Simulation summary

fluorine incorporated in place of oxygen in an amorphous Ga-Zn-O network (Ga-to-Zn ratio of 1 to 5) was studied in HSE06 (relaxed in HSE06) (remark: a learned potential made the glass; not checked against measurements), where its standard deviation σ of the site-resolved reaction energies for filling oxygen vacancies of charge 0 from ½F2 to give defects of charge +1 with the Fermi level at the bottom of the conduction band equals 0.34 eV.